- *CH3CH2CHC → *CH3CHCHC + *H on the Al/Ir-terminated IrAl(110) facet: optB88-vdW//rev-vdW-DF2 (remark: not checked against measurements) reaction energy (each species adsorbed separately) 0.16 eV
- amorphous In2O3, In atom (neighbours O at 2.10, 2.15, 2.20, 2.21, 2.22 and 2.23 Å; nearest metal In at 3.20 Å; 2.76 Å from the defect) at interstitial H (charge +1; as a hydroxyl; nearest metals In at 2.5 Å, In at 2.5 Å, In at 2.6 Å, In at 2.7 Å and In at 2.8 Å): r²SCAN (remark: not checked against measurements; a learned potential made the glass; without the cell's charged background, about 0.2 eV higher per unit of positive charge; with the core hole its sign may differ) initial-state In 1s binding-energy shift (relative to its element's mean in the defect-free film) -0.24 eV, initial-state In 1s binding-energy shift (relative to the same atom without the defect) 0.35 eV
- the gas-phase dissociative ionization e⁻ + WOF2 → WF2⁺ + O + 2 e⁻: PBE0-D3(BJ)//ωB97X-D3(BJ) (remark: not checked against measurements) thermochemical threshold energy at 0 K 15.76 eV
- the gas-phase dissociative ionization e⁻ + Ru(N2) → Ru + N2⁺ + 2 e⁻: B2GP-PLYP-D3(BJ)//ωB97X-D3(BJ) (remark: not checked against measurements; an atom's spin-orbit lowering may be too small) thermochemical threshold energy at 0 K 16.29 eV
- regular Hf-O bond near the a-HfO2/a-In3GaZn2O8 interface, 1.7 Å into the amorphous HfO2 from interface 1, total charge 0, reaction: among the atoms of Hf-O + H2, a step that breaks Zn-O and H-H and forms In-H, Zn-O and O-H: r²SCAN+rVV10 + transition-state theory with a kT/h prefactor (remark: one path at one site in one model; a more direct path may be much lower; not checked against measurements) log10 of the zero-point-corrected forward rate per second (at 125 °C) 8.7, log10 of the zero-point-corrected forward rate per second (at 400 °C) 10.6, log10 of the zero-point-corrected reverse rate per second (at 125 °C) 8.2, log10 of the zero-point-corrected reverse rate per second (at 400 °C) 10.4
- amorphous Ga2O3 (a-Ga2O3), O atom (neighbours Ga at 1.85 Å (which has 4 O), Ga at 1.88 Å (5 O), Ga at 1.93 Å (3 O); 3.13 Å from the defect) at an O vacancy holding one H (charge 0; as H on metal; the missing O was bonded to 3 Ga; nearest metals Ga at 1.8 Å, Ga at 2.2 Å, Ga at 2.2 Å, Ga at 3.0 Å and Ga at 3.2 Å): LAK on r²SCAN geometries (remark: not checked against measurements; a learned potential made the glass; this form is never the stable one in HSE06) isotropic ¹⁷O hyperfine coupling -97.0 MHz, principal ¹⁷O hyperfine value (smallest in size) -84.0 MHz, principal ¹⁷O hyperfine value (middle in size) -84.0 MHz, principal ¹⁷O hyperfine value (largest in size) -123 MHz
- α-titanium carbosilicide, r2SCAN structure: r²SCAN + Boltzmann transport with a constant mean free path (remark: this method missed its lab check) apparent carrier density from the size of the mean Hall coefficient at 295 K 4.39 ×10²² cm⁻³, Hall mobility at 295 K per nm of mean free path 0.946 cm²/(V s)
- bare Pt(111), MoO2Cl2 adsorbed on a full inhibitor layer of aniline (bound by aniline → aniline*; 1.8 per nm²), less one molecule per cell,, 1.67 nm² cell: optB88-vdW//r²SCAN+rVV10 (remark: not checked against measurements) molecular adsorption energy (negative if bound) -1.75 eV
- gas-phase dissociative electron attachment e⁻ + Ni(CO)3(NCMe) → Ni(CO)3⁻ + MeCN, NCMe: acetonitrile: r²SCAN-D4//ωB97X-D3(BJ) (remark: not checked against measurements; the double hybrid and the other functionals disagree) thermochemical threshold energy at 0 K -0.65 eV
- substitutional Pt atom in the top layer of Cu(111): BEEF-vdW on rescaled rev-vdW-DF2 geometries (remark: the same calculation in rev-vdW-DF2 missed its lab check on pure metals) substitution energy (Pt taken from solid Pt, Cu returned to solid Cu) -0.63 eV, segregation energy (from the like site 4.1 Å deep, negative if this site is favored) -0.02 eV
- unsupported (001) nanosheet comprising 6 cationic layers of t-ZrO2 (P42/nmc), indexed on a 3.6 × 3.6 × 5.2 Å cell, with 4 H2O taken up on each face per 26 Å² cell: LDA on r²SCAN+rVV10 geometries (remark: the same calculation in r2SCAN+rVV10 missed its lab check; it may have no barrier to the lower form; only metastable) surface energy (mean of both faces, relative to the crystal and free H2O at 0 K) -1.77 J/m2, energy change from the bare film (per H2O taken up, negative if favorable) -1.383 eV
- WN (tungsten mononitride) in No. 221, Si replacing W, rich limits set by the pure elements or spontaneous vacancies, ignoring other compounds: optB86b-vdW on r²SCAN geometries (remark: not checked against measurements) solution energy (W-rich, Si from bulk Si) 2.34 eV, solution energy (N-rich, Si from bulk Si) 1.25 eV
- wurtzite Al0.67Sc0.33N in which Ti replaces 2.08% of the cations and C replaces 2.08% of the anions, stress-free, one quasi-random Al31Sc16TiCN47 cell: r²SCAN+rVV10 static permittivity perpendicular to c (at fixed strain) 9.66, static permittivity along c (at fixed strain) 13.48
- the first transition state in the aqueous cleavage of the Si-O bond of Si(OSiH3)(OH)2-OSiH3 (a cluster model of SiO2) by HO2⁻ (keeping its O-O bond), 3 further explicit waters, etchant at 1 mol/L, associative path; at this point: Si-O forms: B3LYP-D4/C-PCM Si-O distance (bond to the leaving group) 1.650 Å, magnitude of the imaginary frequency 123 cm-1, Si-O distance (forming bond) 2.381 Å, angle between the forming bond and the bond to the leaving group 80 degrees
- Br in place of one Al atom in the top plane of the Al-terminated γ-TiAl(110) surface, indices of the four-atom cell: RPBE on rescaled rev-vdW-DF2 geometries (remark: the same calculation in rev-vdW-DF2 missed its lab check on pure metals) substitution energy (Br taken from gaseous HBr minus ½ H2, Al returned to solid Al) 0.08 eV, segregation energy (from the like site 5.5 Å deep, negative if this site is favored) -3.03 eV
- adsorbate-free Sc2O3(111) (bixbyite), reaction Sc* + 3 Hacac(g) → Sc vacancy holding 3 H + Sc(acac)3(g) at a top Sc atom (originally bonded to 5 O), 1.67 nm² cell: r²SCAN+rVV10 (remark: this method missed its lab check on which materials etch; the last uptake includes an O atom's return to its site) overall reaction energy per atom removed -1.50 eV
- MoP in P-6m2, free-standing 1.12 nm thick (10-10) film, 8 atomic layers, unlike faces with the top one P-terminated, with 9.7 N atoms/nm² adsorbed in an ordered layer on the top face: PBEsol on rescaled r²SCAN geometries (remark: not checked against measurements) adsorption energy per N atom (against ½ N2, negative if bound, without zero-point energy) 0.78 eV
- cubic diamond (carbon), substitutional Ag dopant, neutral, 3 unpaired electrons, 1e20 defects/cm³, 300 K, relaxation-time approximation: PBEsol (partly with r²SCAN force constants) + T-matrix and Boltzmann transport (remark: the same calculation in r2SCAN missed its lab check; leaves out scattering by the defect's spin or reorientation; from a small supercell, whose images affect the defect strongly) phonon frequency (below which 50% of the heat is carried) 12 THz, phonon mean free path (below which 50% of the heat is carried) 170 nm
- monoclinic hafnium(IV) oxide in No. 14, interstitial Li atom, net spin 1 μB at charge 0 and 0 μB at charge -1: HSE (remark: one charge is never the lowest (negative U); the host also self-traps holes; such energies were too low in their lab check) vertical emission energy if radiative (hole capture at charge -1) 4.54 eV
- GaN(10-10) with one NH2 on each top Ga and one H on each top N, with adsorbed SiCl4, coverage 1.01 per nm², reacted: split into SiNH2Cl3 (with NH2 from the surface, unbound) and Cl (on Ga), 1 Si-Cl bond opened: RPBE-D3//r²SCAN+rVV10 (remark: not checked against measurements; other products may be lower) reactive adsorption energy from the gas (negative if exothermic) -1.43 eV
- a-Al2O3/a-InGaZnO4 interface with a nearby oxygen vacancy, 5.1 Å into the amorphous InGaZnO4 from interface 1, at a site bonded to 2 Ga + 2 Zn: HSE (remark: one site in one model; one charge is only metastable; the glass itself may hold the carrier; includes a wider rearrangement of the stack; not converged with the cell's size; a lower structure may be missing; this method missed its lab check; includes rebonding) mass-weighted displacement ΔQ between the charge states (+2/0) 31.8 amu^½ Å
- substitutional Pd on the S site in freestanding 2H-WS2 monolayer: r²SCAN+rVV10 (remark: a lower bound, as the guest's own compounds aren't counted; not checked against measurements) formation energy when neutral (W-rich, with Pd from fcc Pd) 1.66 eV, formation energy when neutral (S-rich, with Pd from fcc Pd) 2.93 eV
- 5-atom In cluster on the Ru(0001) surface, lowest form found, unreacted with the surface: r²SCAN+rVV10 (remark: this method missed its lab check; a larger cell may hold a lower, longer shape; the program warned about an electronic state) binding energy per atom against isolated adatoms (positive if bound) 0.13 eV, energy to detach one atom as an isolated adatom 0.23 eV
- otherwise H-covered 4H-SiC(000-1) with bilayer steps, reaction SiH2(g) + CH3* → CH2(SiH3)* (insertion in a surface bond) at a surface Si atom at a step's edge, a neighbouring Si bears H, 2.62 nm² cell: r²SCAN+rVV10 (remark: not checked against measurements; a structure isn't fully relaxed) adsorption energy before reaction (negative if bound) -0.54 eV, reaction energy (from the separated reactants to the product) -2.63 eV
- the third transition state in the aqueous cleavage of the Si-Si bond of SiH2-SiH2 in the ring SiH2(SiH2)5 (a cluster model of amorphous silicon) by water, 3 further explicit waters, in pure water, associative path; at this point: 2 H transfers: ωB97M-V/SMD//B3LYP-D4 intrinsic atomic orbital charge on the central Si 0.85 e, intrinsic atomic orbital charge on the leaving Si -0.13 e
- ZrO2:Lu (Pca2₁, 6.25% cation-site substitution, 1.56% of O sites vacant for charge balance), stress-free, one quasi-random Zr30Lu2O63 cell, uniform polarization reversal with the polar and spacer layers swapping roles: HSE06 on r²SCAN+rVV10 geometries theoretical band gap (at the transition state) 5.21 eV
- gaseous Te(iPr)Cl⁻, doublet, anion of: chloro(isopropyl)tellurium: ωB97X-D3(BJ) Te-C distance (center to ligand) 2.153 Å, Te-Cl distance 2.927 Å, C-Te-Cl angle 85 degrees
- Si substituting for C close to the interface between SiO2 and 4H-SiC(11-20), 3.7 Å into the 4H-SiC from interface 2, at a site bonded to 4 Si: TASK (remark: one site in one model; a metastable level in HSE06; includes a wider rearrangement of the stack; not converged with the cell's size; its depth differs with its charge; the same calculation in HSE06 missed its lab check) transition level above valence band of 4H-SiC (+2/+1) 1.79 eV
- Mo (molybdenum) in No. 229, migration of a substitutional Rh impurity atom into a neighboring V_Mo, 2.73 Å jump with fractional vector 0.5, 0.5, 0.5: r²SCAN (remark: not checked against measurements) energy barrier 0.97 eV
- the reaction HCl* + O* → OH* + Cl* on Si-terminated TaSi2(10-12): optB88-vdW//rev-vdW-DF2 (remark: the same calculation in rev-vdW-DF2 missed its lab check; the surface itself rearranges) activation barrier from the separately adsorbed reactants 0.23 eV
- gas-phase reaction HN(CH3)2 → CH3NH + CH3: a collision-limit estimate on ωB97M-V//PBE0-D3(BJ) with Lindemann falloff (remark: not checked against measurements) log10 of an upper bound on the rate constant in s⁻¹ (300 °C, in 100 Pa of N2) -12.4
- amorphous In-Zn oxide (In:Zn = 1:1), H on metal at interstitial H (charge -1): LAK on r²SCAN geometries (remark: such values missed their lab check, which had only other elements; a learned potential made the glass; some sites may ionize in a larger cell; some sites include a lasting rearrangement of the glass; most sites probably have a lower form) size of the quadrupole coupling C_Q of ²H (mean over 16 sites) 0.059 MHz, size of the quadrupole coupling C_Q of ²H (lowest of 16 sites) 0.031 MHz, size of the quadrupole coupling C_Q of ²H (highest of 16 sites) 0.096 MHz, scatter (1σ) of the size of the quadrupole coupling C_Q of ²H (over 16 sites) 0.018 MHz, size of the quadrupole coupling C_Q of ²H (mean over the 3 sites where it's bonded to 2 In) 0.051 MHz, size of the quadrupole coupling C_Q of ²H (mean over the 6 sites where it's bonded to 1 In and 1 Zn) 0.072 MHz